## beta-Ga2O3, V_Ga–Ca_Ga, charge -1, spin 1/2, on the Ga site with 4 O at a mean 1.84 Å and the Ga site with 6 O at a mean 2.00 Å, about C1 symmetry, nucleus: Ga with 6 O at 1.93 to 2.18 Å, 2.18 Å from the atom with the most spin
DD-PBE0 on HSE06 geometries results
quadrupole coupling eQVzz/h of ⁶⁹Ga: 22.6 MHz
net spin on the atom (in its Voronoi cell): 0.002 electrons

## wurtzite GaN, Mg_Ga–Mg_Ga, charge -1, spin 1/2, about Cs symmetry, nucleus: Ga with 4 N at 1.92 to 1.97 Å, 4.53 Å from the atom with the most spin, mean of 2 alike
DD-PBE0 on HSE06 geometries results
quadrupole coupling eQVzz/h of ⁶⁹Ga: -8.28 MHz
net spin on the atom (in its Voronoi cell): 0.001 electrons